With DFT (r2SCAN), we obtain for BaSrLaRuO6 (R3) (-1.5% uniaxial strain along [11-20]) (remark: not the ground state) a lowest optical phonon frequency at Γ (imaginary shown as negative) of 68.50 cm-1.